DFT results

Formula; Case; Theory; Remark; Result
otherwise H-covered Si(001)-2×1, with one P atom in the nearest like top site that isn't bonded to the site; reaction SiH2Cl2(g) → SiH2Cl* + Cl* (dissociative adsorption) at the two atoms of one dimer (bare Si and bare Si), no H on P, 2.36 nm² cell; RPBE//r2SCAN+rVV10; not checked against measurements; "reactant adsorption energy (negative if bound) 0.11 eV; reaction energy relative to the separated reactants -1.68 eV"
otherwise H-covered Ge(001)-2×1; band of the Ge-Si stretch of SiH3 bonded to Ge (2 modes per cell) at the reacting site after the step Si2H6(g) → SiH3* + SiH3* (at the two atoms of one dimer (bare Ge and bare Ge)), 2.6 nm² cell; rev-vdW-DF2; the product may have lower forms; intensity-weighted average harmonic wavenumber 332 1/cm